DFT results

According to EAM (force field), Ta2WCo9 in R3m (+1.5% uniaxial strain along [0001], other dimensions held) has a strain-induced change in total energy of 2.822 meV atom⁻¹ and a uniaxial stress (+ tensile, − compressive) of 4.830 GPa.
According to PET-OMat-S (machine-learned potential), ordered ZnS₀.₆₂₅Se₀.₃₇₅ in P3m1, #156 (uniaxially strained by +2% along [11̄00]) has a strain-induced change in total energy of 2.247 meV atom⁻¹ and a uniaxial stress (+ tensile, − compressive) of 1.671 GPa.
At the bond-order (force field) level, wurtzite CdSe in P6₃mc, #186 (biaxial ε∥ = -1.6%, (0001) plane) shows a strain-induced change in total energy of 4.608 meV atom⁻¹ and a mean biaxial stress (tension positive) of -1.741 GPa.
According to PBEsol, SnWO₅ in Pmn2₁, #31 (biaxial ε∥ = -4.5%, (010) plane) has a strain-induced change in total energy of 79.36 meV atom⁻¹ and a mean biaxial stress (tension positive) of -20.82 GPa.
At the GFN1-xTB (tight binding) level, ordered Sn₀.₂₅Si₀.₂₅Ge₀.₅ in R3m, #160 (biaxial ε∥ = -2%, (0001) plane) shows a strain-induced change in total energy of 8.178 meV atom⁻¹ and a mean biaxial stress (tension positive) of -2.470 GPa.
At the PET-OMAD-S (machine-learned potential) level, BaPbZr2O6 in P4/mmm (-1.5% uniaxial strain along [110]) shows a strain-induced change in total energy of 2.020 meV atom⁻¹ and a uniaxial stress (+ tensile, − compressive) of -3.027 GPa.
At the PBE+U level, Ba₃HfTi₂O₉ in P4/mmm, #123 ([100]–[001] shear strain: +6.75%) shows a strain-induced change in total energy of 21.65 meV atom⁻¹ and a shear stress component of 7.480 GPa.
According to PET-OMAD-S (machine-learned potential), B2 AlPd (uniaxially strained by +0.8% along [110]) has a strain-induced change in total energy of 0.398 meV atom⁻¹ and a uniaxial stress (+ tensile, − compressive) of 1.165 GPa.